Simulation summary

The (010) surface of BaScAuS3 (space group P21/m) (9.8 Å film) was studied in HSE06 hybrid DFT, where its computed minimum direct band gap equals 2.130 eV.